formula & system & theory & shortest Pd-Pd distance within the cluster [Å] & shortest distance to a surface Al atom [Å] & net Hirshfeld spin moment on the cluster [μB] & adhesion energy against the free cluster frozen in this shape (positive if bound) [eV] \\
\hline
6-atom palladium cluster on the (111) surface of aluminum & lowest heaped or upright form & r2SCAN+rVV10 & 2.67 & 2.36 & 0.0 & 16.57 \\